Simulation summary

At the r2SCAN+D3(BJ) level, AuPS2 (Pm) shows a lattice parameter a of 5.297 Å, a unit cell dimension b of 3.216 Å, a lattice parameter c of 5.521 Å, a mass per unit volume of 5.565 g/cm3, a nearest-neighbor distance averaged over all atoms of 2.103 Å and a β (conventional cell) of 112.1 °.
At the DFT-PBEsol level, ZrLi2Rb2Te4 (C222) shows a m_e* of 0.95 mₑ.
According to MN15, Sn2TiO6 (P-31m) (67% unlike-species pairs, P-31m ordering) has a calculated bandgap energy of 5.9 eV.
At the PET-OMat-S (machine-learned potential) level, AlCu2Ti (P63/mmc) (biaxially strained by -0.75% in the (0001) plane) shows a strain energy of 1.457 meV per atom and an avg. in-plane stress (+ = tension) of -2.228 GPa.
At the rVV10 level, UAs (Pm-3m) shows a Debye temperature from elastic wave velocities of 185.9 K.
At the DFT-r2SCAN level, MnCa2S3 (P-3m1) (using the Ca2MgS3 cell parameters) shows a hole conductivity effective mass (directional harmonic mean) of 0.590 mₑ, a Voigt–Reuss–Hill shear modulus of 39.70 GPa, a Young's modulus (Voigt–Reuss–Hill average) of 99.76 GPa, an elastic stiffness coefficient c11 of 119.3 GPa, an elastic stiffness coefficient c12 of 44.84 GPa and an elastic stiffness coefficient c13 of 41.62 GPa.
At the DFT-PBEsol level, MnNi3La2Ge4 (P-4m2) shows an average volume per atom of 17 Å³/atom.
At the DFT-HSE06 level, MgInMnCl6 (P312) shows a net spin moment of 0.4 μ_B/atom.